DFT results

Within PBEsol, SnO2 [Pbca] is found to have a lowest optical phonon frequency at Γ (imaginary shown as negative) of 85.34 1/cm.
Within PBEsol, lutetium iron antimonide (Lu3FeSb) [Pm-3m] (remark: doubtful) is found to have a lowest optical phonon frequency at Γ (imaginary shown as negative) of 48.04 1/cm.
Within PET-OMat-S (machine-learned potential), cesium gold carbide (CsAuC2) [P4/mmm] is found to have a lowest optical phonon frequency at Γ (imaginary shown as negative) of -27.88 1/cm.
Within r2SCAN, barium platinum oxide (Ba2PtO4) [Pbam] is found to have a lowest optical phonon frequency at Γ (imaginary shown as negative) of 52.13 1/cm.
indium aluminum gallium nitride (In4AlGaN6) [Pm] was studied in r2SCAN, where its lowest optical phonon frequency at Γ (imaginary shown as negative) equals 79.08 1/cm.
TiMoSi2C4 [P3m1] was studied in r2SCAN, where its lowest optical phonon frequency at Γ (imaginary shown as negative) equals 106.4 1/cm.
Within PET-OMat-S (machine-learned potential), WCu2 intermetallic [I4/mmm] is found to have a lowest optical phonon frequency at Γ (imaginary shown as negative) of 130.8 1/cm.
Within rigid-ion Morse (force field), Mg2Zn2SnSiO8 [C2/m] is found to have a lowest optical phonon frequency at Γ (imaginary shown as negative) of 53.79 1/cm.